Q: What does DFT (r2SCAN) give for Ca₂Mg₂SiGe (Pmc2₁) (remark: without LO-TO splitting)?
A: The highest phonon wavenumber at q = 0 (without LO–TO splitting) is 290 cm-1.

Task: estimate the CHGNet 0.3.0 (machine-learned potential) result for Sr₂Mn₂OTe₂F₂ (I4/mmm) (uniaxial strain ∥ [110]: -1.5%) (remark: without LO-TO splitting).
Answer: highest phonon wavenumber at q = 0 (without LO–TO splitting) 367 cm-1

Q: What does r2SCAN+D3(BJ) give for CaClI (C2/m) (remark: without LO-TO splitting)?
A: The highest phonon wavenumber at q = 0 (without LO–TO splitting) is 243 cm-1.

Task: estimate the hybrid DFT (HSE06) result for Y2NiCu (Amm2) (remark: without LO-TO splitting).
Answer: highest phonon wavenumber at q = 0 (without LO–TO splitting) 188 cm-1

Task: estimate the DFT-PBEsol result for MgCd₂S₃ (P3̄m1) (remark: without LO-TO splitting).
Answer: highest phonon wavenumber at q = 0 (without LO–TO splitting) 316 cm-1

Task: estimate the DFT (r2SCAN) result for Mg₂CdZnO₄ (Cm) (remark: without LO-TO splitting).
Answer: highest phonon wavenumber at q = 0 (without LO–TO splitting) 571 cm-1

Task: estimate the DFT (LDA) result for RbZn₂BO₃Br₂ (R32) (remark: without LO-TO splitting).
Answer: highest phonon wavenumber at q = 0 (without LO–TO splitting) 1269 cm-1

Task: estimate the rev-vdW-DF2 result for Sb2S2Te (R-3m) (remark: without LO-TO splitting).
Answer: highest phonon wavenumber at q = 0 (without LO–TO splitting) 247 cm-1

Q: What does DFT-PBEsol give for Sc₂GaN₃ (Pmmm) (remark: without LO-TO splitting)?
A: The highest phonon wavenumber at q = 0 (without LO–TO splitting) is 674 cm-1.

Task: estimate the MACE-MPA-0 (machine-learned potential) result for TiRu₂RhAl₂ (Cmmm) (uniaxial strain ∥ [010]: +1.2%) (remark: without LO-TO splitting).
Answer: highest phonon wavenumber at q = 0 (without LO–TO splitting) 312 cm-1

Q: What does PET-OMat-S (machine-learned potential) give for Ta₂RuRh (Fm3̄m) (remark: without LO-TO splitting)?
A: The highest phonon wavenumber at q = 0 (without LO–TO splitting) is 121 cm-1.

Q: What does hybrid DFT (HSE06) give for MgCuO₂ (Cmme) (remark: without LO-TO splitting)?
A: The highest phonon wavenumber at q = 0 (without LO–TO splitting) is 554 cm-1.

Task: estimate the DFT-PBEsol result for MgSc₂SeS₂Te (P1) (remark: without LO-TO splitting).
Answer: highest phonon wavenumber at q = 0 (without LO–TO splitting) 340 cm-1

Task: estimate the MACE-MPA-0 (machine-learned potential) result for Ti₂W₃ (R3̄m) (ε_biax = +1% in the (0001) plane) (remark: without LO-TO splitting).
Answer: highest phonon wavenumber at q = 0 (without LO–TO splitting) 267 cm-1

Q: What does N12 give for Li₂AlCoO₄ (P2/m) (remark: without LO-TO splitting)?
A: The highest phonon wavenumber at q = 0 (without LO–TO splitting) is 651 cm-1.

Q: What does CHGNet 0.3.0 (machine-learned potential) give for SrAg₅ (P6/mmm) (ε_biax = -3% in the (112̄0) plane) (remark: without LO-TO splitting)?
A: The highest phonon wavenumber at q = 0 (without LO–TO splitting) is 180 cm-1.

Task: estimate the MACE-MPA-0 (machine-learned potential) result for Rh4As4Te3S (Cm) (on the lattice of Rh4As4Se3S) (remark: without LO-TO splitting).
Answer: highest phonon wavenumber at q = 0 (without LO–TO splitting) 317 cm-1

Task: estimate the SevenNet-0 (machine-learned potential) result for NbAuPd (Cmme) (remark: without LO-TO splitting).
Answer: highest phonon wavenumber at q = 0 (without LO–TO splitting) 199 cm-1

Q: What does rVV10 give for InGaTe3 (Cmc21) (+1.5% uniaxial strain along [100]) (remark: without LO-TO splitting)?
A: The highest phonon wavenumber at q = 0 (without LO–TO splitting) is 209 cm-1.

Q: What does DFT-PBEsol give for La₂CoRh₂Ni (C2/m) (uniaxial strain ∥ [010]: +1.6%) (remark: without LO-TO splitting)?
A: The highest phonon wavenumber at q = 0 (without LO–TO splitting) is 247 cm-1.

Q: What does DFT (r2SCAN) give for GaAl₄N₅ (I4/m) (remark: without LO-TO splitting)?
A: The highest phonon wavenumber at q = 0 (without LO–TO splitting) is 718 cm-1.

Q: What does DFT-PBEsol give for Zn4Ag4Ge (I4/mmm) (remark: without LO-TO splitting)?
A: The highest phonon wavenumber at q = 0 (without LO–TO splitting) is 169 cm-1.

Q: What does DFT-PBEsol give for SnP (I4mm) (remark: without LO-TO splitting)?
A: The highest phonon wavenumber at q = 0 (without LO–TO splitting) is 226 cm-1.

Q: What does PET-MAD-S 1.6 (machine-learned potential) give for Ca2N2F (C2/c) (remark: without LO-TO splitting)?
A: The highest phonon wavenumber at q = 0 (without LO–TO splitting) is 1190 cm-1.